DFT results

At the DFT-HSE06 level, NbTaW$_{4}$ (Cmmm) shows a calculated band gap E$_{g}$ of 0.0 eV.